{"compound": "La6NiSn2", "space_group": "Fm-3m", "method": "GGA-PBEsol", "density of states within about 0.2 eV of the Fermi energy [states/eV per atom]": 0.904, "G_VRH [GPa]": 25.75, "VRH Young's modulus [GPa]": 64.53, "C11 [GPa]": 71.76, "C12 [GPa]": 29.43, "C44 [GPa]": 29.36}
{"compound": "Mg4NiCu2", "space_group": "No. 166", "system": "gold dopant on a nickel site, 1 in 4", "method": "GGA-PBEsol", "density of states within about 0.4 eV of the Fermi energy [states/eV per atom]": 0.365}
{"compound": "TlSbO3", "space_group": "No. 148", "system": "chlorine dopant on an oxygen site, 1 in 18", "method": "r²SCANh", "calculated largest E_g near the Fermi energy [eV]": 1.599, "calculated electronic gap between occupied and empty levels [eV]": 1.477, "total spin moment per cell [μ_B]": 1, "highest spin moment of any atom [μ_B]": 0.161}
{"compound": "WAs2", "space_group": "C2/m", "system": "Ru substituting for W, 1 in 12", "method": "TM", "remark": "doubtful: it includes the strain energy of another functional's geometry", "substitution energy E_sub [eV]": -0.08}
{"compound": "In3Al2NP4", "space_group": "No. 8", "system": "neutral indium self-interstitial, 30-atom cell", "method": "r²SCAN", "remark": "doubtful: the result may have an error that comes from the set-up or the analysis", "highest spin moment of any atom [μ_B]": 0.062}
{"compound": "BSe", "space_group": "Fmm2", "system": "sheet, 1 layer", "method": "HISS", "conduction band minimum below the vacuum level [eV]": 2.55}
{"compound": "Ru4TaNb3C6", "space_group": "P1", "method": "PET-OMat-S (machine-learned potential)", "G_VRH [GPa]": 104.0, "VRH Young's modulus [GPa]": 263.0, "maximum zone-centre vibrational frequency of the computational cell [cm^-1]": 707.9, "energy of mixing ΔE_mix (reference states: Ru2Ta2C3 and Ru2Nb2C3, both in space group C2/m) [meV per atom]": 0.086, "Voigt-Reuss-Hill Poisson ratio ν_VRH": 0.264, "polycrystalline longitudinal elastic wave velocity v_l [km/s]": 5.952}
{"compound": "Ni3In", "space_group": "No. 221", "system": "zirconium dopant on a nickel site, 1 in 24", "method": "GGA-PBEsol", "substitution energy E_sub [eV]": -0.71}